Simulation summary

Pt2 Sc1 Si1 (Cmcm, #63) by DFT-r2SCAN => calculated VBM–CBM gap 0.0 eV